Computed values

1. SrCu2Si2 (#139): RPBE + Boltzmann transport (remark: the same calculation in r2SCAN missed its lab check) electrical resistivity due to phonon scattering at 373 K, current along a 16.3 μΩ-cm, phonon-limited electrical resistivity along c at 373 K 10.2 μΩ-cm, directionally averaged electron-phonon resistivity at 373 K 13.6 μΩ-cm
2. ZnF2(110), reaction Zn(Me2amd)* + F* + H(Me2amd)(g) → Zn(Me2amd)2* + HF(g) (Me2amd = N,N'-dimethylacetamidinate) at a top Zn atom (originally bonded to 5 F), 1.65 nm² cell: RPBE//r²SCAN+rVV10 (remark: not checked against measurements; a state may be metastable) reaction energy of ligand uptake 1.41 eV
3. clean Ru(0001) compared with amorphous SiO2 with an OH density of 4.1 nm⁻², initial uptake of bis(2,4-dimethylpentadienyl)ruthenium after the inhibitor aniline (100 Pa; a layer with a one-molecule gap in each cell wherever it stays), precursor supplied at 10 Pa: transition-state theory on r²SCAN+rVV10 (no better than guessing on published processes) (remark: this method missed its lab check on sticking probabilities; first steps on ideal surfaces, not a film's selectivity; one patch of a glass that a learned potential made; the slab has a lower form; this approach missed its lab check on selectivity; uptake on Ru(0001) may be too high; uptake on SiO2 is rough) log10 of the ratio of the uptake rate on Ru(0001) to that on SiO2 at 150 °C 9.6, log10 of the ratio of the uptake rate on Ru(0001) to that on SiO2 at 250 °C 7.8, log10 of the ratio of the uptake rate on Ru(0001) to that on SiO2 at 350 °C 7.3
4. [Si(C6H4O2)3]²⁻ in aqueous solution, octahedral, singlet, ligand bound by 6 phenolic O; ligand, in any protonation state: catecholate: ωB97M-V/SMD//B3LYP-D4 with 12 explicit outer waters total outer-water charge (IAO) -0.47 e
5. initial complex formed between SnCl2 and HCOOH in the gas phase before protolytic cleavage to Sn(HCOO)Cl and HCl, S = 0: PW6B95-D3(BJ)//ωB97X-D3(BJ) (remark: not checked against measurements) enthalpy change from the free reactants at 298 K -75.8 kJ mol⁻¹
6. a-InGaZnO4, In atom (neighbours O at 2.04, 2.06, 2.06 and 2.09 Å; nearest metal In at 2.97 Å; 2.52 Å from the defect) at an O vacancy (charge +2; the missing O was bonded to 2 In and 1 Ga; nearest metals Ga at 2.1 Å, In at 2.5 Å, In at 2.5 Å, Ga at 2.6 Å and Ga at 3.3 Å): HSE06 on r²SCAN geometries (remark: such values missed their lab check, which had only other elements; a learned potential made the glass) ¹¹⁵In NMR quadrupolar coupling parameter C_Q -248 MHz, quadrupolar asymmetry parameter ηQ 0.48
7. gas-phase reaction Mo(NtBu)2(StBu)2 + SiH4 → Mo(NtBu)2H(StBu) + SiH3(StBu): PBE0-D3(BJ) (remark: not checked against measurements) molar enthalpy of reaction, Δ_rH_m, at 298 K 64.3 kJ mol⁻¹, entropy of reaction at 298 K and 1 bar 61 J/(mol K)
8. a-HfO2 with a surface OH coverage of 6.7 per nm², reaction O-H* + HfCpCl3 → O-HfCl3* + CpH (HfCpCl3 = trichloro(cyclopentadienyl)hafnium) at a full inhibitor layer of bis(dimethylamino)dimethylsilane (bound by SiMe2(NMe2)2 + H* → SiC4H12N* + C2H7N; 1.7 per nm²), less one molecule per cell,, lateral cell area 1.19 nm², under 10 Pa of gas: transition-state theory on HSE06-D3(BJ)//r²SCAN+rVV10 (remark: not checked against measurements; a higher saddle may lie on the way; an unconfirmed saddle; includes a rearrangement of the surface; one patch of a glass that a learned potential made; other bonds change too; with estimated vibrations) log10 of the backward rate constant (s⁻¹) at 250 °C 4.1
9. Mo(110), with half a layer of O in threefold hollows (2×1), Cl atom (in AlCl2; bonded to Al; Cl-Al 2.12 Å) of reacted AlCl3 (split into AlCl2 (on O) and Cl (on Mo)), coverage 0.89 per nm²: PBEsol ΔSCF on r²SCAN+rVV10 geometries (remark: not checked against measurements; other products may be lower) Cl 2p3/2 BE shift (after adding the work function of the surface without adsorbates, reference: Cl attached to Al in AlCl3 vapor) -2.33 eV
10. the aqueous cleavage of the Si-C bond of Si(OH)3-CH2SiH3 (a cluster model of SiC or SiCO) by acid hydrolysis with H3O⁺, no further explicit waters, etchant at 1 mol/L, direct path with no adduct: PBE0-D3(BJ)/SMD//B3LYP-D4 (remark: this method missed its lab check; the change with temperature is unreliable; with so few waters the separated reactants lie too high, so the etchant seems too reactive) common logarithm of the transition-state theory (TST) rate per bond per second in 1 molar etchant at 80 °C -5.0, common logarithm of the transition-state theory (TST) rate per bond per second in 1 molar etchant at 160 °C -2.0
11. dissociative electron attachment to gas-phase Rh(NH2)2 producing Rh(NH2)⁻ and NH2: ωB97M-V//ωB97X-D3(BJ) (remark: not checked against measurements; spin-contaminated) Eth (thermochemical, 0 K) 2.08 eV
12. the reaction cyclo[C(CH2CH3)(SiH3)CHCHCHCH]* → cyclo[C(CH2CH3)(SiH2)CHCHCHCH]* + H* on Si-terminated IrSi(011) (axes b < a < c): RPBE//rev-vdW-DF2 (remark: not checked against measurements) surface reaction energy ΔE, each adsorbate in its own cell -1.32 eV
13. amorphous Si3N4 with 4.3 NH2 and 4.3 NH per 100 Å² of surface, reaction [C11H19O2]* + HfCp(NMe2)3 → NMe2* + [C11H19O2]Hf(C5H5)(NMe2)2 (HfCp(NMe2)3 = (cyclopentadienyl)tris(dimethylamido)hafnium) at a full inhibitor layer of 2,2,6,6-tetramethyl-3,5-heptanedione (enol) (bound by Hthd + NH2* → C11H19O2* + NH3; 1.7 per nm²), cell footprint 1.16 nm²: optB88-vdW//r²SCAN+rVV10 (remark: not checked against measurements; from a constrained structure, not a true saddle; its edge-sharing tetrahedra may be unusually reactive; one patch of a glass that a learned potential made; the slab has a lower form) transition-state energy relative to the separated reactants 6.69 eV, reaction barrier from the adsorbed state 7.71 eV
14. a-Ga2O3, Ga atom (neighbours O at 1.78, 1.79 and 1.94 Å; nearest metal Ga at 2.70 Å; 1.83 Å from the defect) with the most spin in its sphere at an O vacancy holding one H (charge 0; as H on metal; the missing O was bonded to 3 Ga; nearest metals Ga at 1.1 Å, Ga at 1.8 Å, Ga at 3.0 Å, Ga at 3.5 Å and Ga at 3.7 Å): LAK on r²SCAN geometries (remark: a learned potential made the glass; this form is never the stable one in HSE06) atomic s spin population ρs in the PAW sphere 0.054 electrons, p-projected spin density integrated over the atomic PAW sphere 0.084 electrons, d-orbital spin population in the atom's PAW sphere 0.020 electrons
15. acetylacetone (enol) adsorbed on bare θ-TaN(0001), ending in Ta, coverage 1.12 per nm², intact: r²SCAN+rVV10 (remark: the surface is metastable, as it has a lower form) minimum C-Ta distance between adsorbate C and surface Ta 2.16 Å, minimum O-Ta distance between adsorbate O and surface Ta 2.10 Å, largest change in C–O bond distance upon adsorption 0.221 Å, largest change in C-C bond length on adsorption 0.117 Å, largest change in O–H bond distance upon adsorption -0.060 Å
16. bare TiN(100) slab, bis(cyclopentadienyl)dihydridomolybdenum adsorbed on a full inhibitor layer of butanethiol (bound by BuSH → C4H9S* + ½ H2; 5.6 per nm²), less one molecule per cell,, lateral cell area 1.78 nm², under 10 Pa of gas: transition-state theory on rev-vdW-DF2//r²SCAN+rVV10 (remark: not checked against measurements; the reference layer relaxed to a lower form; with estimated vibrations) log10 of the equilibrium fractional coverage of the molecular (non-dissociated) precursor state at 250 °C, ignoring its reactions -9.6
17. crystalline Si3Ge (P-4m2) with 7.5×10²⁰ cm⁻³ of Ga impurities at 2.08% Si-site occupancy, ordered alloy, periodic array of neutral dopants, site beside 2 Si and 2 Ge, at the undoped r2SCAN lattice, site symmetry mm2, no spin-orbit coupling: DFT-r2SCAN (remark: not checked against measurements; another form is close in energy, and other methods may prefer it) Fermi level position below the valence band maximum 0.270 eV, height of the conduction-band minimum (CBM) above the Fermi energy 0.771 eV
18. a-SiOC (9 at.% C, H-free, Si42C10O64 supercell), reaction Si-O + H2 → Si-H + H-O of one molecule with one Si-O bond, attack at Si bearing 3 O and 1 C, leaving O attached to 2 Si with a bond angle of 125°, at one 1.68 Å bond selected for a low-energy product: PBE0-D3(BJ) on r²SCAN+rVV10 geometries (remark: barely checked against measurements; the glass is a bond-switching model; probably about 0.2 eV too low, to judge by coupled cluster on molecules) ETS (vs. free gas + empty glass) 1.38 eV, activation energy Ea from the lowest-energy pre-reaction state at the bond 1.53 eV
19. wurtzite GaN (P63mc), interstitial Ta: DFT-HSE06 (remark: a lower state may be missing; the guest may have taken a host atom's site; this method missed its lab check on levels) spectral width of the emission at T = 300 K (h⁺ capture, initial q = +2) 0.51 eV
20. anatase TiO2(101) without adsorbates, etch step *Ti + *OH + HF(g) → *Ti-F + H2O(g) (HF turning OH into H2O; once the site has reacted with 1 HF), simulation cell with a 1.16 nm² cross-section parallel to the surface: ωB97M-V//r²SCAN+rVV10 (remark: not checked against measurements; other bonds change too) overall reaction energy at the most favorable site found, separated reactants to separated products -0.26 eV
21. rupture of the B–O bond of B(OH)2-OSi(OH)3 (a molecular model of borosilicate glass) by the OH⁻ anion in water, 3 added explicit waters, c(etchant) = 1 mol/L, along the associative path: ωB97M-V/SMD//B3LYP-D4 (remark: this method missed its lab check) relative electronic energy of the pre-reactive complex (separated reactants set to zero) -103.3 kJ mol⁻¹, relative electronic energy of TS1 (B–O formation and H transfer, separated reactants set to zero) -69.4 kJ mol⁻¹, ΔE_elec of the intermediate (adduct) vs. separated reactants -115.4 kJ mol⁻¹, electronic energy change from the isolated reactants to transition state 2 (B-O bond dissociation) -71.1 kJ mol⁻¹, electronic energy of the post-reactive complex measured from the reactants at infinite separation -98.1 kJ mol⁻¹
22. rhombohedral molybdenum disulphide, Na_Mo: r²SCAN+rVV10 with HSE06 band edges highest thermodynamically stable charge state 0.00 e
23. silicon (Si), Zn_Si-V_Si, energetically preferred configuration in each charge state: DFT-HSE06 (0/-1) charge transition level above the VBM at -1.5% hydrostatic volume change 0.730 eV, (0/-1) charge transition level above the VBM at +1.5% hydrostatic volume change 0.732 eV, charge transition level ε(0/-1) relative to the VBM at -2% biaxial strain in the (001) plane, most favorable defect orientation 0.569 eV, charge transition level ε(0/-1) relative to the VBM at +2% biaxial strain in the (001) plane, most favorable defect orientation 0.541 eV, Fermi level above EV at which the stable charge state changes between 0 and -1, for the lowest-energy defect orientation at -1% strain under uniaxial stress along [110] 0.627 eV, Fermi level above EV at which the stable charge state changes between 0 and -1, for the lowest-energy defect orientation at +1% strain under uniaxial stress along [110] 0.650 eV
24. amorphous multicomponent oxide with In, Ga and Zn cations in a mole ratio of 2:1:1, O atom (bonded to 1 In, 1 Ga and 1 Zn; 3.27 Å from the defect) at interstitial H (charge -1; as H on metal; nearest metals Zn at 1.6 Å, Ga at 1.8 Å, In at 3.0 Å, In at 3.2 Å and Zn at 3.3 Å): HSE06 on r²SCAN geometries (remark: such values missed their lab check; a learned potential made the glass; usually not the lowest form at this charge) ¹⁷O NMR quadrupolar coupling parameter C_Q 5.01 MHz